Simulation summary

Bi2(SO4)3 [C2/c]
functional: r²SCAN shifted to the HSE06 gap + SOC
direct absorption onset at α = 1 μm⁻¹: 4.90 eV
computed onset energy in excess of the band gap Eg: 0.01 eV
direct absorption onset at α = 10 μm⁻¹: 4.99 eV
linear absorption coefficient (direct transitions, 589 nm): 0.00 per μm
photovoltaic efficiency limit of a 0.5 μm film from direct optical transitions: 0.0 %

Cs3TiCl6 (cesium hexachlorotitanate(III)) [#15]
functional: r²SCAN+U+rVV10 shifted to the HSE06 gap
direct absorption onset at α = 1 μm⁻¹: 4.74 eV
computed onset energy in excess of the band gap Eg: 1.93 eV
direct absorption onset at α = 10 μm⁻¹: 4.91 eV
linear absorption coefficient (direct transitions, 589 nm): 0.00 per μm
photovoltaic efficiency limit of a 0.5 μm film from direct optical transitions: 0.4 %

CsIn(SO4)2 [P-3]
functional: r²SCAN shifted to the HSE06 gap
direct absorption onset at α = 1 μm⁻¹: 6.80 eV
computed onset energy in excess of the band gap Eg: 0.54 eV
direct absorption onset at α = 10 μm⁻¹: 7.25 eV
linear absorption coefficient (direct transitions, 589 nm): 0.00 per μm
photovoltaic efficiency limit of a 0.5 μm film from direct optical transitions: 0.0 %

K2Hg(NO3)2 [#12]
functional: r²SCAN shifted to the HSE06 gap
direct absorption onset at α = 1 μm⁻¹: 4.34 eV
computed onset energy in excess of the band gap Eg: 0.29 eV
direct absorption onset at α = 10 μm⁻¹: 4.38 eV
linear absorption coefficient (direct transitions, 589 nm): 0.00 per μm
photovoltaic efficiency limit of a 0.5 μm film from direct optical transitions: 0.0 %

K2TiSi3O9 [R3]
functional: r²SCAN shifted to the HSE06 gap
direct absorption onset at α = 1 μm⁻¹: 5.38 eV
computed onset energy in excess of the band gap Eg: 0.05 eV
direct absorption onset at α = 10 μm⁻¹: 5.41 eV
linear absorption coefficient (direct transitions, 589 nm): 0.00 per μm
photovoltaic efficiency limit of a 0.5 μm film from direct optical transitions: 0.0 %

alpha-molybdenum(II) chloride
functional: r²SCAN+U+rVV10 shifted to the HSE06 gap
direct absorption onset at α = 1 μm⁻¹: 3.61 eV
computed onset energy in excess of the band gap Eg: 0.03 eV
direct absorption onset at α = 10 μm⁻¹: 3.67 eV
linear absorption coefficient (direct transitions, 589 nm): 0.00 per μm
photovoltaic efficiency limit of a 0.5 μm film from direct optical transitions: 0.9 %

NaNpTaO6 [#163]
functional: r²SCAN shifted to the HSE06 gap
direct absorption onset at α = 1 μm⁻¹: 4.42 eV
computed onset energy in excess of the band gap Eg: 0.85 eV
direct absorption onset at α = 10 μm⁻¹: 4.81 eV
linear absorption coefficient (direct transitions, 589 nm): 0.00 per μm
photovoltaic efficiency limit of a 0.5 μm film from direct optical transitions: 0.1 %

RbNa2VO4 [#121]
functional: r²SCAN shifted to the HSE06 gap
direct absorption onset at α = 1 μm⁻¹: 5.53 eV
computed onset energy in excess of the band gap Eg: 0.04 eV
direct absorption onset at α = 10 μm⁻¹: 5.68 eV
linear absorption coefficient (direct transitions, 589 nm): 0.00 per μm
photovoltaic efficiency limit of a 0.5 μm film from direct optical transitions: 0.0 %

CaCdF4 [#123]
functional: r²SCAN shifted to the HSE06 gap
direct absorption onset at α = 1 μm⁻¹: 7.21 eV
computed onset energy in excess of the band gap Eg: 0.83 eV
direct absorption onset at α = 10 μm⁻¹: 7.58 eV
linear absorption coefficient (direct transitions, 589 nm): 0.00 per μm
photovoltaic efficiency limit of a 0.5 μm film from direct optical transitions: 0.0 %

CaGe2O5 [Pbam]
functional: r²SCAN shifted to the HSE06 gap
direct absorption onset at α = 1 μm⁻¹: 5.07 eV
computed onset energy in excess of the band gap Eg: 0.19 eV
direct absorption onset at α = 10 μm⁻¹: 6.02 eV
linear absorption coefficient (direct transitions, 589 nm): 0.00 per μm
photovoltaic efficiency limit of a 0.5 μm film from direct optical transitions: 0.0 %

NiSe2O5 (nickel diselenite) [#60]
functional: r²SCAN+U shifted to the HSE06 gap
direct absorption onset at α = 1 μm⁻¹: 4.41 eV
computed onset energy in excess of the band gap Eg: 0.36 eV
direct absorption onset at α = 10 μm⁻¹: 4.83 eV
linear absorption coefficient (direct transitions, 589 nm): 0.00 per μm
photovoltaic efficiency limit of a 0.5 μm film from direct optical transitions: 0.0 %

KSm(SO4)2·H2O [#14]
functional: r²SCAN shifted to the HSE06 gap
remark: 4f levels left out
direct absorption onset at α = 1 μm⁻¹: 7.97 eV
computed onset energy in excess of the band gap Eg: 0.43 eV
direct absorption onset at α = 10 μm⁻¹: 8.11 eV
linear absorption coefficient (direct transitions, 589 nm): 0.00 per μm
photovoltaic efficiency limit of a 0.5 μm film from direct optical transitions: 0.0 %